Computed values

amorphous SiO₂ with 4.1 F atoms/nm², C atom (bonded to 3 H and O) of intact adsorbed Hf(MeCp)2Me(OMe), surface concentration Γ = 0.69 nm⁻²
functional: r2SCAN ΔSCF on r2SCAN+rVV10 geometries
remark: its lab check passed, but had no case like this; one small patch, and a learned potential made the glass; the surface is metastable, as it has a lower form; partly dissociated, with a bond stretched by over 18%
BE(C 1s) relative to E_vac of the surface prior to adsorption (single-line experimental calibration): 292.22 eV

bare Si(100), with buckled dimers (p(2×2)), C atom (in C5H5; bonded to H and 2 C; C-C 1.42 Å) of the adsorbed product of the step MgCp2 → Mg(C5H5)* + C5H5*, coverage 0.85 per nm²
functional: r2SCAN ΔSCF on r2SCAN+rVV10 geometries
remark: its lab check passed, but had no case like this; the product may have lower forms; less sure, as electrons probably drifted into a level that the hole pulls down
BE(C 1s) relative to E_vac of the surface prior to adsorption (single-line experimental calibration): 289.37 eV

bare β-Si₃N₄ (0001) surface, C atom (bonded to 3 H and Pt; C-Pt 1.99 Å) of intact adsorbed Pt(MeCp)Me3, surface concentration Γ = 0.67 nm⁻²
functional: HSE06 ΔSCF on r2SCAN+rVV10 geometries
remark: its lab check passed, but had no case like this; the surface is metastable, as it has a lower form; partly dissociated, with a bond stretched by over 18%; at best metastable, as a reacted form is lower
BE(C 1s) relative to E_vac of the surface prior to adsorption (single-line experimental calibration): 290.98 eV

(100) surface of Si₀.₅Ge₀.₅ with each dimer capped by OH at silicon and H at germanium, the groups alternating sides along the row, C atom (in C2H5; bonded to 2 H and C, and to Si of the surface) of reacted AlEt3 (split into C4H11AlO (with OH from the slab, with no bond to the surface) and C2H5 (on Si)), surface concentration Γ = 0.82 nm⁻²
functional: r2SCAN ΔSCF on r2SCAN+rVV10 geometries
remark: its lab check passed, but had no case like this; one random arrangement of the alloy; other products may be lower
BE(C 1s) relative to E_vac of the surface prior to adsorption (single-line experimental calibration): 288.77 eV